DFT results

Q: What does HSE06 give for silver on the aluminum site (AgAl) in AlN (charge 0, spin 1, about C1 symmetry)?
A: The net spin on all the Ag atoms is 0.46 electrons, the net spin on all the Al atoms is 0.03 electrons and the net spin on all the N atoms is 1.51 electrons.

Q: What does PBEsol on HSE06 geometries give for Ag on Zn's site next to In on Zn's site in wurtzite ZnO (space group P63mc) (charge +1, spin 1/2, about C1 symmetry)?
A: The net spin on all the Ag atoms is 0.33 electrons, the net spin on all the In atoms is 0.00 electrons, the net spin on all the O atoms is 0.58 electrons and the net spin on all the Zn atoms is 0.08 electrons.

Q: What does PBEsol on HSE06 geometries give for Ag on Al's site in α-Al2O3 (space group R-3c) (charge -1, spin 1/2, about C1 symmetry)?
A: The net spin on all the Ag atoms is 0.46 electrons, the net spin on all the Al atoms is 0.00 electrons and the net spin on all the O atoms is 0.54 electrons.